Simulation summary

Compound & Space group & System & Functional & Remark & 300 K Seebeck coefficient when doped to 1e+18 carriers per cubic centimeter [uV/K] & 300 K Seebeck coefficient when doped to 1e+19 carriers per cubic centimeter [uV/K] & 300 K Seebeck coefficient when doped to 1e+20 carriers per cubic centimeter [uV/K] & 300 K Seebeck coefficient when doped to 1e+21 carriers per cubic centimeter [uV/K] \\
\hline
BaMgPF & P4/nmm & n-type conduction & r2SCAN + SOC & - & -415 & -224 & -78 & -21 \\
In3AsTeSe2 & Cm & holes & r2SCAN + SOC & The undoped crystal's own electrons and holes change the coefficient by 10 μV/K or more up to 10¹⁹ per cm³ at 900 K, and the second set's often at heavier doping and lower temperature too. Those values hang on the gap, and on giving electrons and holes the same relaxation time. r2SCAN usually makes a gap too narrow. HSE06 gives these bands a gap of 1.10 eV & 562 & 365 & 179 & 29 \\